Simulation summary

1. V_O near the interface of HfO2/SiO2 on Si0.75Ge0.25(001) pseudomorphically strained to Si, 0.3 Å into the Si0.75Ge0.25 from interface 1, the upper (001) face of Si0.75Ge0.25 against SiO2, total charge 0, reaction: Si-Si + H2S → Si-SH + H-Si: RPBE (remark: one path at one site in one model; an end point may not be fully relaxed; more than one step, with one saddle converged; not checked against measurements) energy of the transition state with respect to the neutral site plus free H2S 1.42 eV
2. beta-Si3N4 (10-10) (clean surface), intact adsorbed SiCl4, at a coverage of 0.76/nm²: r²SCAN on r²SCAN+rVV10 geometries (remark: at best metastable, as a reacted form is lower) ΔE_vac relative to the adsorbate-free surface -0.88 eV